Simulation summary

Task: estimate the HSE06 result for SrNaAs3O9 (space group #2).
Answer: calculated minimum direct energy gap 5.23 eV

Task: estimate the the relaxation of a second structure type (r2SCAN) result for RhLaTe (space group #216).
Answer: DFT band gap in the ZrBeSi-type structure 0.00 eV

Task: estimate the HSE06 result for BaGe2P2 (space group P42mc).
Answer: calculated minimum direct energy gap 1.35 eV and calculated E_g^SOC 1.25 eV

Q: What does r2SCAN+rVV10 give for FeNdSi3 (space group #107) (remark: 4f moments left out)?
A: The magnetic moment is 0.00 μB/atom.

Task: estimate the HSE06 result for Ba5Ru2O10 (space group P63/mmc).
Answer: calculated E_gap 2.34 eV

Q: What does r2SCAN give for CoMo3Zr2 (space group #194)?
A: The shear modulus of elasticity is 51 GPa and the Young's modulus is 141 GPa.

Q: What does AFQMC on cohesion (with the RPA's size correction) give for BeLi2I4 (space group #82)?
A: The atomisation energy per atom calculated with AFQMC is 2.884 eV atom⁻¹ and the fraction of the cohesive energy due to electron correlation is 31 %.

Task: estimate the r2SCAN result for Sc4Ga2O9 (space group P21/c).
Answer: volumetric mass density 4.33 g/cm3, decomposition energy ΔE_d (compound minus competing phases) 92 meV/atom and energy of cohesion 6.33 eV atom⁻¹